Computed values

Compound  System  Method  Result
gaseous MgF(NH2)⁻  doublet, anion of: amidofluoromagnesium  ωB97X-D3(BJ)  magnesium–fluorine distance 1.830 Å; magnesium–nitrogen distance 1.954 Å; angle F-Mg-N 123 °
gaseous MgFCl  name: chlorofluoromagnesium  ωB97X-D3(BJ)  magnesium–fluorine distance 1.751 Å; magnesium–chlorine distance 2.168 Å; angle Cl-Mg-F 180 °